{"compound": "Si diffusion along the Σ11 symmetric tilt grain boundary of fcc Ir with boundary plane (113) and tilt axis [1-10]", "method": "r2SCAN", "remark": "this method missed its lab check", "migration energy of the Si–vacancy pair on Ir sites along [1-10] [eV]": 1.50, "migration energy of the Si–vacancy pair on Ir sites along [33-2] [eV]": 2.02}